DFT results

tetragonal (P42/nmc) ZrO2 with Gd on 6.25% of the cation sites and compensating vacancies on 1.56% of the O sites, clamped to the polar phase's (001) plane at -2% biaxial strain, in its own lowest orientation, one quasi-random Zr30Gd2O63 cell / r2SCAN+rVV10 / effective coordination of Gd atoms: 7.8 / average bond distance of Gd to its bonded neighbors: 2.331 angstrom / effective coordination of Zr atoms: 6.9 / average bond distance of Zr to its bonded neighbors: 2.151 angstrom / effective coordination of O atoms: 3.5 / average bond distance of O to its bonded neighbors: 2.160 angstrom
polar orthorhombic Hf₀.₅Zr₀.₅O₂ (space group 29) with cation-site Gd at 6.25% and compensating O vacancies on 1.56% of the O sublattice, epitaxially strained to the (111) plane of the polar phase at -3% biaxial strain, in its own lowest-energy orientation, single Hf₁₅Zr₁₅Gd₂O₆₃ SQS / r2SCAN+rVV10 / effective coordination of Gd atoms: 6.4 / average bond distance of Gd to its bonded neighbors: 2.272 angstrom / effective coordination of Hf atoms: 6.7 / average bond distance of Hf to its bonded neighbors: 2.109 angstrom / effective coordination of Zr atoms: 6.6 / average bond distance of Zr to its bonded neighbors: 2.120 angstrom